Simulation summary

Task: estimate the DFT-HSE06 result for BaSiO3 [P63/mmc].
Answer: calculated energy band gap 6.74 eV